Mo on the Ni site at the coincidence interface between NiAl(110) and O-terminated α-quartz SiO₂(0001), minimum-energy site, areal solute density 1/1.74 nm⁻², commensurate 15:8 surface cells, θ = 30°, ε(SiO₂) = 2.9%, 0.8%
functional: r2SCAN
remark: an idealized interface, with no sites tried inside the SiO2; the partner has distorted
shortest Mo-O distance from the solute: 2.14 Å
shortest Mo-Ni distance from the solute: 2.40 Å
shortest Mo-Al distance from the solute: 2.55 Å
Bader charge on the Mo solute atom: -0.64 e
Hirshfeld magnetic moment of the Mo solute: 0.39 Bohr magnetons
V_Voronoi of the Mo solute: 13.5 Å3